Computed values

## Ge₂H₄O₂SSe (No. 7), at 4 GPa
rVV10 results
cell volume per atom: 12.9 Å³/atom

## Pd₂Mo₂GeSi (No. 26)
r²SCAN results
density of electronic states g(E) within roughly 0.4 eV on either side of the Fermi level: 0.709 states/eV per atom
polycrystalline shear modulus in the Voigt-Reuss-Hill approximation: 70.93 GPa
Hill-averaged Young's modulus: 191.8 GPa
Poisson's ratio (Voigt–Reuss–Hill average): 0.352
longitudinal sound velocity vl (polycrystalline): 5.698 km/s
transverse wave speed cT in a polycrystalline solid: 2.725 km/s

## chalcopyrite GaCuSe₂, -1.6% biaxial strain in the (110) plane
HSE06 results
strain along the (110) plane normal: 1.298 %

## yttrium titanium nitride Y₅Ti₃N₈ (No. 166), +1.6% uniaxial strain along [1-100], other dimensions held
PBEsol+DMFT results
maximum dynamically screened moment of a d shell in the paramagnetic state: 0.085 μB
largest instantaneous d-shell magnetic moment: 1.366 μB
mass enhancement factor: 1.134

## rock-salt GeSe (No. 225)
LDA results
E_form: -0.25 eV per atom
expt.: GeSe (Pnma): formation enthalpy -50.3 kJ/mol (298.15 K)

## N (No. 136), at 1 GPa
rVV10 results
effective mass of electrons: 1.09 mₑ

## platinum thallium fluoride PtTl₂F₆ (No. 164), +3% uniaxial strain along [1-100]
PET-OMat-S (machine-learned potential) results
energy difference ΔE with respect to the unstrained lattice: 0.879 meV atom⁻¹
uniaxial stress (tension positive): 0.509 GPa

## MnIrZn₄ intermetallic (No. 12)
PBEsol+DMFT results
maximum dynamically screened moment of a d shell in the paramagnetic state: 3.256 μB
largest instantaneous d-shell magnetic moment: 3.420 μB

## TiZr₂Cu intermetallic (No. 99)
PET-MAD-S 1.6 (machine-learned potential) results
E_form: -0.04 eV per atom

## lithium chromium selenide LiCrSe₂ (No. 166)
OFR2 results
effective mass of electrons: 0.85 mₑ

## strontium silver sulfide SrAg₂S₂ (No. 141), +0.75% uniaxial strain along [100]
HSE06 results
theoretical E_gap: 3.11 eV

## cesium mercury zinc selenide CsHgZnSe₂ (No. 67)
r²SCAN results
E_form: -0.72 eV per atom

## silver mercury indium sulfide AgHg₂InS₄ (No. 31)
r²SCAN results
E_form: -0.41 eV per atom

## Al₅PSb₄ (No. 82), at 3 GPa
PET-OMAD-S (machine-learned potential) results
stiffness matrix element C44: 39.06 GPa
Poisson's ratio (Voigt–Reuss–Hill average): 0.314
longitudinal sound velocity vl (polycrystalline): 5.052 km/s
transverse wave speed cT in a polycrystalline solid: 2.631 km/s
Debye temperature (elastic): 296.7 K

## Ga₇P₅Sb₂ (No. 160)
SevenNet-0 (machine-learned potential) results
remark: without LO-TO splitting
ω_max(Γ): 340 cm⁻¹

## scheelite WSrO₄, +4.5% shear strain between [001] and [100]
r²SCAN results
remark: doubtful
directionally averaged hole effective mass (harmonic mean): 2.521 mₑ